First-principles data

r2SCAN + spin-orbit coupling predicts that electrons in Tl2HgSiSe4 (I-42m) (remark: The undoped crystal's own electrons and holes change the coefficient by 10 μV/K or more up to 10¹⁸ per cm³ at 900 K, and the second set's often at heavier doping and lower temperature too. Those values hang on the gap, and on giving electrons and holes the same relaxation time. r2SCAN usually makes a gap too narrow. HSE06 gives these bands a gap of 1.10 eV) has a peak τ-scaled power factor σS²/τ at 300 K of 5.0 ×10¹⁰ W/(m K² s), a peak τ-scaled power factor σS²/τ at 600 K of 16 ×10¹⁰ W/(m K² s) and a peak τ-scaled power factor σS²/τ at 900 K of 28 ×10¹⁰ W/(m K² s).